Computed values

Calculations on adsorbed Hf(NH2)F3 on Hf/N-terminated HfN(100) with optB88-vdW//rev-vdW-DF2 (remark: the same calculation in rev-vdW-DF2 missed its lab check) yield a formation energy referenced to solid Hf and gas-phase HF, NH3 and H2 of -9.37 eV.

Calculations on substitutional F on the O site in amorphous In-Zn-O (In:Zn = 1:3) (EF = EC, relative to ½F2 and ½O2, O site bonded in the pristine host to Zn at 1.95, 2.00 and 2.03 Å and In at 2.05 Å) with HISS (remark: a learned potential made the glass; not checked against measurements; one site in one model; includes a lasting rearrangement of the glass) yield a formation energy in charge state +1 of -0.90 eV.